First-principles data

GeSiO$_{4}$ (Cc, monoclinic)
functional: DFT (PBE)
remark: doubtful
mean distance to the nearest neighbour: 1.663 Å
shortest distance from O to its first shell of neighbours: 1.636 Å
longest distance from O to its first shell of neighbours: 1.771 Å

AlInCdTe$_{4}$, free-standing 2D crystal
functional: HSE06@PBE
electron affinity: 4.04 eV